Crystal; Symmetry; System; Theory; Calculated band gap [eV]
ordered In0.25Ga0.25Al0.5N; #6; uniaxial strain ∥ [100]: -0.75%; HSE06@PBE; 2.9
Ga6PAs5; #8; -; HSE06; 1.6
Zr2CN; #123; shear strain of +3.6% between the [110] and [001] directions; GGA-PBEsol; 0.0
Cs4PdNiBi4; #12; -; LAK; 0.4
BaZrAl4Ge4; P2/m; -1.5% biaxial strain in the (001) plane; r²SCAN; 0.0
LaInN2; P4/mmm; -; HSEsol; 0.0
Pd7Ga3; #12; -; r2SCAN+D3(BJ)-ATM; 0.0
ordered W0.5Mo0.5N; #156; biaxially strained by +0.75% in the (0001) plane; GGA-PBE; 0.0
ordered SnS0.5Se1.5; #10; +3.6% (001) biaxial strain, out-of-plane dimension fixed; PBE+D3(BJ); 0.3
ordered CdS0.25Se0.25Te0.5; #6; biaxially strained by -2.4% in the (001) plane; HSE06; 0.7
anti-Ruddlesden–Popper Ca4As2O; I4/mmm; +2% uniaxial strain along [001], other dimensions held; TPSS; 1.3
cubic CuRh2O4; -; -; AM05; 0.0
antimony(III) telluride; -; atomically thin sheet, +2% in-plane biaxial strain; HSE06@PBE; 0.9
Ga4SeS3; P3m1; +3.6% biaxial strain in the (0001) plane; PBE+D3(BJ); 0.6
PtCuAl4; #123; at 2.5 GPa; PW91; 0.0
ordered W0.5Mo0.5STe; #156; -3% (0001) biaxial strain, out-of-plane dimension fixed; SCAN; 0.0